Calculated properties

| formula | case | theory | remark | result |
|---|---|---|---|---|
| gaseous CF2CH2OH | - | ωB97M-V//ωB97X-D3(BJ) | not checked against measurements | adiabatic ionization energy (AIE) 7.74 eV |
| gaseous [ZnBr2]2 | name: zinc dibromide dimer | PBE0-D3(BJ)//ωB97X-D3(BJ) | not checked against measurements | adiabatic ionization energy (AIE) 10.02 eV; E(neutral) − E(anion) with both at the neutral equilibrium geometry 0.79 eV; electron affinity (adiabatic, anion rearranged) 1.95 eV; vertical detachment energy of the rearranged negative ion 3.45 eV |
| gaseous Mg(NCO) | name: (isocyanato)magnesium | ωB97M-V//ωB97X-D3(BJ) | not checked against measurements | adiabatic ionization energy (AIE) 7.68 eV |
| gaseous MoMeF4 | name: tetrafluoro(methyl)molybdenum | PBE0-D3(BJ)//ωB97X-D3(BJ) | not checked against measurements; a ground state's spin is unsure | adiabatic ionization energy (AIE) 9.27 eV |
| gaseous InF2(C2H4) | name: (ethylene)difluoroindium | ωB97M-V//ωB97X-D3(BJ) | not checked against measurements | adiabatic ionization energy (AIE) 7.71 eV |
| gaseous BH2(NEt2) | name: (diethylamino)borane | ωB97M-V//ωB97X-D3(BJ) | not checked against measurements | adiabatic ionization energy (AIE) 8.89 eV |
| gaseous Ga(NEtMe)3 | name: tris(ethylmethylamido)gallium | r²SCAN-D4//ωB97X-D3(BJ) | not checked against measurements | adiabatic ionization energy (AIE) 6.85 eV; electron affinity E(optimized neutral) − E(optimized anion) 0.30 eV; vertical electron detachment energy of the anion 1.16 eV |
| gaseous CH3SO2 | - | ωB97M-V//ωB97X-D3(BJ) | not checked against measurements | adiabatic ionization energy (AIE) 8.74 eV |
| gaseous CH2NHMe | name: methylaminomethyl radical | CCSD(T)//ωB97X-D3(BJ) | - | adiabatic ionization energy (AIE) 5.77 eV |
| gaseous SbH(SiH3) | name: hydrido(silyl)antimony | ωB97M-V//ωB97X-D3(BJ) | not checked against measurements | adiabatic IE with rearrangement upon ionization 8.11 eV |
| gaseous BCl3(AsH3) | name: (arsine)trichloroboron | r²SCAN-D4//ωB97X-D3(BJ) | not checked against measurements; DFT may falsely share the charge between the ion's pieces | adiabatic ionisation potential (AIP) for forming the cation as weakly bound fragments 9.01 eV |
| gaseous CH3 | name: methyl radical | B2GP-PLYP-D3(BJ)//ωB97X-D3(BJ) | - | adiabatic ionization energy (AIE) 9.78 eV; electron affinity E(optimized neutral) − E(optimized anion) -0.05 eV |